Computed values

intermetallic Pt₇Ni₂ (space group P-31m), at 7.5 GPa by r2SCAN => N(E) within ~0.2 eV of EF 0.877 states/eV per atom, DOS spin polarization near EF -29.31 %, largest local spin magnetic moment μ_spin 1.197 μ_B
Zr3Ag (space group Pm-3n), on the lattice of Zr3Zn by LDA => N(E) within ~0.2 eV of EF 1.306 states/eV per atom
Ag₃Sb (silver antimonide) (space group Pmmn), +1.5% biaxial strain in the (010) plane by r2SCAN+SOC => N(E) within ~0.2 eV of EF 0.186 states/eV per atom, ΔE vs. the undeformed cell 2.750 meV/atom, mean biaxial stress (tension positive) 1.528 GPa
intermetallic NbW₄Mo (space group P3m1) by LDA+SOC (remark: doubtful) => N(E) within ~0.2 eV of EF 0.416 states/eV per atom
HgCu4 (space group I4/m), -2% uniaxial strain along [110] by r2SCAN+SOC => N(E) within ~0.2 eV of EF 0.275 states/eV per atom
intermetallic TaNiGa (space group I4mm) by r2SCAN+rVV10 => N(E) within ~0.2 eV of EF 0.478 states/eV per atom, mean magnitude of the group velocity on the Fermi surface 5.045 10⁵ m/s, polarization-averaged intraband plasma energy 5.079 eV, unscreened plasma energy in the basal plane 5.011 eV, ωp ∥ c 5.213 eV, ρ × λ (directional average) 10.69 10⁻¹⁶ Ω m²
intermetallic CaIrAu (space group Imma) by LAK => N(E) within ~0.2 eV of EF 0.714 states/eV per atom
VRu₂Si (vanadium ruthenium silicide) (space group P4/mmm) by LDA => N(E) within ~0.2 eV of EF 0.704 states/eV per atom, mean magnitude of the group velocity on the Fermi surface 3.613 10⁵ m/s
SrSe₄ (strontium selenide) (space group Cmmm) by PBEsol => N(E) within ~0.2 eV of EF 0.522 states/eV per atom
WZrTa₂Ge₂ (tungsten zirconium tantalum germanide) (space group I4mm), on the lattice of HfZrTa2Ge2 by HSE06 => N(E) within ~0.2 eV of EF 0.470 states/eV per atom
L12 Ag₃In, +1.8% shear strain between [110] and [001] by PBEsol => N(E) within ~0.2 eV of EF 0.295 states/eV per atom, mean magnitude of the group velocity on the Fermi surface 12.19 10⁵ m/s, ΔE vs. the undeformed cell 0.067 meV/atom, shearing stress 0.346 GPa
Mo₂AuC (molybdenum gold carbide) (space group R3m) by HSE06 => N(E) within ~0.2 eV of EF 0.615 states/eV per atom, mean magnitude of the group velocity on the Fermi surface 3.682 10⁵ m/s